SrNi2V2O8 (I41cd)
functional: r2SCAN+U
bulk modulus K: 100 GPa

sodium lithium zirconium selenide Na3LiZr2Se6 (C2/m)
functional: DFT (r2SCAN)
bulk modulus K: 41 GPa

La-Ir-Pt-Ga compound La2Ir3PtGa4 (P-4m2)
functional: DFT (r2SCAN)
bulk modulus K: 142 GPa

YRuCu (Imma)
functional: DFT (r2SCAN)
bulk modulus K: 137 GPa

MgTa2Ir3 (P4/mmm)
functional: DFT (r2SCAN)
bulk modulus K: 206 GPa

manganese cobalt silicide Mn2CoSi (I4/mmm)
functional: DFT (r2SCAN)
bulk modulus K: 164 GPa

La-Pt-Ag-In compound La3PtAg2In3 (P-62m)
functional: DFT (r2SCAN)
bulk modulus K: 70 GPa

MgH4C4O6 (I222)
functional: DFT (r2SCAN)
bulk modulus K: 49 GPa

HgInPSe (R3m)
functional: r2SCAN+rVV10
bulk modulus K: 62 GPa

La2Pd6As3 (P-62m)
functional: DFT (r2SCAN)
bulk modulus K: 117 GPa

zirconium iridium silicide Zr2Ir3Si5 (Ibam)
functional: DFT (r2SCAN)
bulk modulus K: 200 GPa

lanthanum nickel antimonide LaNi4Sb2 (P4_2/mnm)
functional: DFT (r2SCAN)
bulk modulus K: 119 GPa